DFT results

| formula | space group | theory | density of states at the Fermi energy [per eV per atom] |
|---|---|---|---|
| AlRuCoGe | F-43m | r²SCAN | 0.28 |
| GaInAg₂Ba | Imm2 | r²SCAN | 0.36 |
| NiIn4 | Im-3m | r²SCAN | 0.54 |
| Zn₃IrNi₆ | P2₁/m | r²SCAN | 0.73 |
| Ag₇Cu₃ | Cm | r²SCAN | 0.26 |
| Al₂Mg₆Ba | P4/mmm | r²SCAN | 0.37 |
| AlIn₄Hf₁₅ | P4/mmm | r²SCAN | 0.72 |
| Sc3Ag4Ga2 | C2/m | r²SCAN | 0.59 |